Computed values

Ga2Al3NSb4 (R3m) by MN15-L → density of states within about 0.2 eV of the Fermi energy 0.094 states/eV per atom
4H-Ge by MACE-MPA-0 (machine-learned potential) → minimum optical phonon frequency ω_min at the Γ point (imaginary modes negative) 58.16 cm-1
chalcopyrite AgAlSe2 (I-42d), +1.6% uniaxial strain along [110] by HSE06 hybrid DFT → theoretical direct gap E_g,dir 2.339 eV, median of the optical transition energies 6.592 eV, E_strain 1.020 meV per atom, uniaxial stress (tension positive) 0.839 GPa [observed: unstrained AgAlSe2 (chalcopyrite, I-42d): band gap = 2.55 eV]
VO2(R), udud magnetic order by DFT-LDA (remark: doubtful) → largest local magnetic moment (spin contribution) 0.021 Bohr magnetons
intermetallic Co2Pt4AuCu (P4mm, #99) by DFT (PBEsol) → elastic constant C13 193.2 GPa, elastic constant C33 292.6 GPa, elastic constant C44 86.54 GPa, largest local magnetic moment (spin contribution) 1.956 Bohr magnetons, ν_VRH 0.345, longitudinal sound velocity v_l (polycrystalline) 4.456 km s⁻¹
Mg2La2Sb2As (I4/mmm, #139) by MACE-MPA-0 (machine-learned potential) → E_f -0.8 eV/atom
Ta2MoGe2Si4 (C2, #5), 6 GPa by DFT-LDA → density of states within about 0.2 eV of the Fermi energy 0.316 states/eV per atom
La3Ni4Ga2 (C2/m), +0.8% biaxial strain in the (100) plane by r2SCAN meta-GGA → theoretical electronic band gap 0.0 eV
strontium tin hydride Sr3SnH2 (Cmcm, #63) by rev-vdW-DF2 (remark: doubtful: the gap is so narrow that the bands may be crossed or inverted) → theoretical direct gap E_g,dir 0.113 eV
intermetallic Ti2Ni3Cu3 (R32, #155) by AM05 → density of states within about 0.2 eV of the Fermi energy 0.498 states/eV per atom
intermetallic MnAl (P4/mmm, #123), -2.25% [001] uniaxial strain, lateral dimensions fixed by PBEsol+SOC → net magnetization 1.1 μ_B/atom
hafnium tin selenide HfSn4Se10 (P-3m1, #164), (0001) plane strained biaxially by +1.5%, remaining dimensions unchanged by rev-vdW-DF2 → reciprocal of the direction-averaged inverse hole effective mass 0.564 m₀, E_strain 4.444 meV per atom, ⟨σ_∥⟩ (tension positive) 1.806 GPa